{"compound": "KEu(SO4)2·H2O", "space_group": "P21/c", "method": "r²SCAN shifted to the HSE06 gap", "onset of direct absorption at 1 per μm [eV]": 2.94, "computed onset above band gap [eV]": 0.01, "onset of direct absorption at 10 per μm [eV]": 3.03, "direct absorption at 589 nm [per μm]": 0.00, "efficiency of an ideal solar cell 0.5 μm thick by direct absorption [%]": 5.3}
{"compound": "CsGaSiO4", "space_group": "P63", "method": "r²SCAN shifted to the HSE06 gap", "onset of direct absorption at 1 per μm [eV]": 6.99, "computed onset above band gap [eV]": 0.97, "onset of direct absorption at 10 per μm [eV]": 7.46, "direct absorption at 589 nm [per μm]": 0.00, "efficiency of an ideal solar cell 0.5 μm thick by direct absorption [%]": 0.0}
{"compound": "CsAcTa2O7", "space_group": "P4/mmm", "method": "r²SCAN shifted to the HSE06 gap", "onset of direct absorption at 1 per μm [eV]": 4.98, "computed onset above band gap [eV]": 1.05, "onset of direct absorption at 10 per μm [eV]": 5.77, "direct absorption at 589 nm [per μm]": 0.00, "efficiency of an ideal solar cell 0.5 μm thick by direct absorption [%]": 0.0}
{"compound": "Rb3Mg2Br7", "space_group": "Cmmm", "method": "r²SCAN+rVV10 shifted to the HSE06 gap", "onset of direct absorption at 1 per μm [eV]": 4.82, "computed onset above band gap [eV]": 0.33, "onset of direct absorption at 10 per μm [eV]": 6.04, "direct absorption at 589 nm [per μm]": 0.00, "efficiency of an ideal solar cell 0.5 μm thick by direct absorption [%]": 0.0}
{"compound": "Zn2InSbO6", "space_group": "R3", "method": "r²SCAN shifted to the HSE06 gap", "onset of direct absorption at 1 per μm [eV]": 3.71, "computed onset above band gap [eV]": 0.62, "onset of direct absorption at 10 per μm [eV]": 4.40, "direct absorption at 589 nm [per μm]": 0.00, "efficiency of an ideal solar cell 0.5 μm thick by direct absorption [%]": 0.9}
{"compound": "K2CuCr2O8·2H2O", "space_group": "P-1", "method": "r²SCAN shifted to the HSE06 gap", "onset of direct absorption at 1 per μm [eV]": 3.82, "computed onset above band gap [eV]": 0.01, "onset of direct absorption at 10 per μm [eV]": 4.88, "direct absorption at 589 nm [per μm]": 0.00, "efficiency of an ideal solar cell 0.5 μm thick by direct absorption [%]": 0.1}
{"compound": "Rb2GeCl5F", "space_group": "I4mm", "method": "r²SCAN+rVV10 shifted to the HSE06 gap", "onset of direct absorption at 1 per μm [eV]": 4.34, "computed onset above band gap [eV]": 0.58, "onset of direct absorption at 10 per μm [eV]": 4.97, "direct absorption at 589 nm [per μm]": 0.00, "efficiency of an ideal solar cell 0.5 μm thick by direct absorption [%]": 0.0}
{"compound": "NiSb2F12", "space_group": "P-1", "method": "r²SCAN+U+rVV10 shifted to the HSE06 gap", "onset of direct absorption at 1 per μm [eV]": 6.30, "computed onset above band gap [eV]": 0.46, "onset of direct absorption at 10 per μm [eV]": 6.79, "direct absorption at 589 nm [per μm]": 0.00, "efficiency of an ideal solar cell 0.5 μm thick by direct absorption [%]": 0.0}
{"compound": "LiBH2", "space_group": "Cm", "method": "r²SCAN shifted to the HSE06 gap", "onset of direct absorption at 1 per μm [eV]": 5.17, "computed onset above band gap [eV]": 1.74, "onset of direct absorption at 10 per μm [eV]": 5.68, "direct absorption at 589 nm [per μm]": 0.00, "efficiency of an ideal solar cell 0.5 μm thick by direct absorption [%]": 0.0}
{"compound": "C12H19BO4", "space_group": "P-1", "method": "r²SCAN+rVV10 shifted to the HSE06 gap", "onset of direct absorption at 1 per μm [eV]": 4.52, "computed onset above band gap [eV]": 0.04, "onset of direct absorption at 10 per μm [eV]": 4.63, "direct absorption at 589 nm [per μm]": 0.00, "efficiency of an ideal solar cell 0.5 μm thick by direct absorption [%]": 0.0}
{"compound": "AcSiBO5", "space_group": "P3121", "method": "r²SCAN shifted to the HSE06 gap", "onset of direct absorption at 1 per μm [eV]": 7.75, "computed onset above band gap [eV]": 0.79, "onset of direct absorption at 10 per μm [eV]": 8.51, "direct absorption at 589 nm [per μm]": 0.00, "efficiency of an ideal solar cell 0.5 μm thick by direct absorption [%]": 0.0}
{"compound": "BaSr2CaS4", "space_group": "P2/m", "method": "r²SCAN+rVV10 shifted to the HSE06 gap", "onset of direct absorption at 1 per μm [eV]": 3.57, "computed onset above band gap [eV]": 0.30, "onset of direct absorption at 10 per μm [eV]": 3.94, "direct absorption at 589 nm [per μm]": 0.00, "efficiency of an ideal solar cell 0.5 μm thick by direct absorption [%]": 1.2}
{"compound": "RbCaBrCl2", "space_group": "P4mm", "method": "r²SCAN+rVV10 shifted to the HSE06 gap", "onset of direct absorption at 1 per μm [eV]": 6.24, "computed onset above band gap [eV]": 0.29, "onset of direct absorption at 10 per μm [eV]": 6.80, "direct absorption at 589 nm [per μm]": 0.00, "efficiency of an ideal solar cell 0.5 μm thick by direct absorption [%]": 0.0}
{"compound": "Mg2(SO3)(SO4)", "space_group": "P-1", "method": "r²SCAN shifted to the HSE06 gap", "onset of direct absorption at 1 per μm [eV]": 6.77, "computed onset above band gap [eV]": 0.16, "onset of direct absorption at 10 per μm [eV]": 6.94, "direct absorption at 589 nm [per μm]": 0.00, "efficiency of an ideal solar cell 0.5 μm thick by direct absorption [%]": 0.0}
{"compound": "Ba2CrO3F", "space_group": "P4/nmm", "method": "r²SCAN+U shifted to the HSE06 gap", "onset of direct absorption at 1 per μm [eV]": 4.18, "computed onset above band gap [eV]": 0.20, "onset of direct absorption at 10 per μm [eV]": 4.68, "direct absorption at 589 nm [per μm]": 0.00, "efficiency of an ideal solar cell 0.5 μm thick by direct absorption [%]": 0.0}
{"compound": "Ba2FeInO5", "space_group": "Cmc21", "method": "r²SCAN+U shifted to the HSE06 gap", "onset of direct absorption at 1 per μm [eV]": 4.05, "computed onset above band gap [eV]": 0.17, "onset of direct absorption at 10 per μm [eV]": 4.27, "direct absorption at 589 nm [per μm]": 0.00, "efficiency of an ideal solar cell 0.5 μm thick by direct absorption [%]": 0.0}
{"compound": "Rb2CuNiO4", "space_group": "Fdd2", "method": "r²SCAN+U shifted to the HSE06 gap", "onset of direct absorption at 1 per μm [eV]": 3.30, "computed onset above band gap [eV]": 0.52, "onset of direct absorption at 10 per μm [eV]": 3.89, "direct absorption at 589 nm [per μm]": 0.00, "efficiency of an ideal solar cell 0.5 μm thick by direct absorption [%]": 1.5}
{"compound": "CrNb2O6", "space_group": "C2/c", "method": "r²SCAN+U shifted to the HSE06 gap", "onset of direct absorption at 1 per μm [eV]": 2.81, "computed onset above band gap [eV]": 0.05, "onset of direct absorption at 10 per μm [eV]": 3.07, "direct absorption at 589 nm [per μm]": 0.00, "efficiency of an ideal solar cell 0.5 μm thick by direct absorption [%]": 6.9}
{"compound": "CuPO3", "space_group": "C2/m", "method": "r²SCAN shifted to the HSE06 gap", "onset of direct absorption at 1 per μm [eV]": 3.75, "computed onset above band gap [eV]": 0.67, "onset of direct absorption at 10 per μm [eV]": 4.49, "direct absorption at 589 nm [per μm]": 0.00, "efficiency of an ideal solar cell 0.5 μm thick by direct absorption [%]": 0.6}
{"compound": "huanghoite (BaCe(CO3)2F)", "method": "r²SCAN+U shifted to the HSE06 gap", "onset of direct absorption at 1 per μm [eV]": 6.35, "computed onset above band gap [eV]": 1.79, "onset of direct absorption at 10 per μm [eV]": 7.88, "direct absorption at 589 nm [per μm]": 0.00, "efficiency of an ideal solar cell 0.5 μm thick by direct absorption [%]": 0.0}
{"compound": "Sr6Bi2O11", "space_group": "P1", "method": "r²SCAN shifted to the HSE06 gap", "onset of direct absorption at 1 per μm [eV]": 3.41, "computed onset above band gap [eV]": 0.33, "onset of direct absorption at 10 per μm [eV]": 3.70, "direct absorption at 589 nm [per μm]": 0.00, "efficiency of an ideal solar cell 0.5 μm thick by direct absorption [%]": 1.7}
{"compound": "Sr2YFeO5", "space_group": "Cmc21", "method": "r²SCAN+U shifted to the HSE06 gap", "onset of direct absorption at 1 per μm [eV]": 4.39, "computed onset above band gap [eV]": 0.13, "onset of direct absorption at 10 per μm [eV]": 4.70, "direct absorption at 589 nm [per μm]": 0.00, "efficiency of an ideal solar cell 0.5 μm thick by direct absorption [%]": 0.0}
{"compound": "MgPbAt4", "space_group": "C2/m", "method": "r²SCAN+rVV10 shifted to the HSE06 gap", "onset of direct absorption at 1 per μm [eV]": 2.91, "computed onset above band gap [eV]": 0.34, "onset of direct absorption at 10 per μm [eV]": 3.30, "direct absorption at 589 nm [per μm]": 0.00, "efficiency of an ideal solar cell 0.5 μm thick by direct absorption [%]": 4.9}
{"compound": "RbLiZrBr6", "space_group": "P-31c", "method": "r²SCAN+rVV10 shifted to the HSE06 gap", "onset of direct absorption at 1 per μm [eV]": 4.12, "computed onset above band gap [eV]": 0.02, "onset of direct absorption at 10 per μm [eV]": 4.19, "direct absorption at 589 nm [per μm]": 0.00, "efficiency of an ideal solar cell 0.5 μm thick by direct absorption [%]": 0.0}
{"compound": "C22H28Ag2N4O10S2", "space_group": "P-1", "method": "r²SCAN+rVV10 shifted to the HSE06 gap", "onset of direct absorption at 1 per μm [eV]": 3.51, "computed onset above band gap [eV]": 0.30, "onset of direct absorption at 10 per μm [eV]": 4.28, "direct absorption at 589 nm [per μm]": 0.00, "efficiency of an ideal solar cell 0.5 μm thick by direct absorption [%]": 1.5}
{"compound": "KSrF3", "space_group": "Pnma", "method": "r²SCAN shifted to the HSE06 gap", "onset of direct absorption at 1 per μm [eV]": 8.51, "computed onset above band gap [eV]": 0.04, "onset of direct absorption at 10 per μm [eV]": 9.18, "direct absorption at 589 nm [per μm]": 0.00, "efficiency of an ideal solar cell 0.5 μm thick by direct absorption [%]": 0.0}
{"compound": "Ba5Sm8Mn4O21", "space_group": "I4/m", "method": "r²SCAN+U shifted to the HSE06 gap", "remark": "4f levels left out", "onset of direct absorption at 1 per μm [eV]": 3.98, "computed onset above band gap [eV]": 0.82, "onset of direct absorption at 10 per μm [eV]": 5.35, "direct absorption at 589 nm [per μm]": 0.00, "efficiency of an ideal solar cell 0.5 μm thick by direct absorption [%]": 0.6}
{"compound": "Cs2NaAlBr6", "space_group": "P-3m1", "method": "r²SCAN+rVV10 shifted to the HSE06 gap", "onset of direct absorption at 1 per μm [eV]": 4.75, "computed onset above band gap [eV]": 0.32, "onset of direct absorption at 10 per μm [eV]": 5.74, "direct absorption at 589 nm [per μm]": 0.00, "efficiency of an ideal solar cell 0.5 μm thick by direct absorption [%]": 0.0}
{"compound": "CsTlBeBr4", "space_group": "P21/m", "method": "r²SCAN+rVV10 shifted to the HSE06 gap", "onset of direct absorption at 1 per μm [eV]": 4.53, "computed onset above band gap [eV]": 0.06, "onset of direct absorption at 10 per μm [eV]": 5.23, "direct absorption at 589 nm [per μm]": 0.00, "efficiency of an ideal solar cell 0.5 μm thick by direct absorption [%]": 0.0}
{"compound": "Ca2Gd2NiMnO8", "space_group": "Cm", "method": "r²SCAN+U shifted to the HSE06 gap", "onset of direct absorption at 1 per μm [eV]": 2.86, "computed onset above band gap [eV]": 0.06, "onset of direct absorption at 10 per μm [eV]": 3.09, "direct absorption at 589 nm [per μm]": 0.00, "efficiency of an ideal solar cell 0.5 μm thick by direct absorption [%]": 6.2}
{"compound": "ErYCu2O4", "space_group": "P-3m1", "method": "r²SCAN shifted to the HSE06 gap", "remark": "4f levels left out", "onset of direct absorption at 1 per μm [eV]": 4.07, "computed onset above band gap [eV]": 0.11, "onset of direct absorption at 10 per μm [eV]": 4.12, "direct absorption at 589 nm [per μm]": 0.00, "efficiency of an ideal solar cell 0.5 μm thick by direct absorption [%]": 0.0}
{"compound": "MnAl6Si4O19", "space_group": "P21/m", "method": "r²SCAN+U shifted to the HSE06 gap", "onset of direct absorption at 1 per μm [eV]": 2.86, "computed onset above band gap [eV]": 0.01, "onset of direct absorption at 10 per μm [eV]": 3.47, "direct absorption at 589 nm [per μm]": 0.00, "efficiency of an ideal solar cell 0.5 μm thick by direct absorption [%]": 5.6}